Simulation summary

HfZr7 (Immm) by PBEsol => electronic density of states near the Fermi level (within about 0.2 eV) 1.068 states/eV per atom